| Crystal | Symmetry | Case | Method | Remark | Result |
|---|---|---|---|---|---|
| SnPbCd8Se2Te8 | Cmmm | - | r2SCAN meta-GGA | - | density of electronic states g(E) within roughly 0.4 eV on either side of the Fermi level 0.263 states/eV per atom; mixing energy relative to SnCd4SeTe4 and PbCd4SeTe4 in the I4/mmm structure -0.680 meV/atom |
| Ba2ScHfO6 | Fm-3m | neutral Ba vacancy, 30-atom cell | BLYP | - | density of electronic states g(E) within roughly 0.4 eV on either side of the Fermi level 0.874 states/eV per atom |
| Ti2AlC | R3m | neutral Al vacancy, 64-atom host supercell | GGA-PBEsol | - | density of electronic states g(E) within roughly 0.4 eV on either side of the Fermi level 0.484 states/eV per atom |
| Mg2ScTi3S8 | R-3m | - | mBEEF | doubtful: the average over energy may be far from the value at the Fermi level itself, and can even change the other way | density of electronic states g(E) within roughly 0.4 eV on either side of the Fermi level 0.645 states/eV per atom |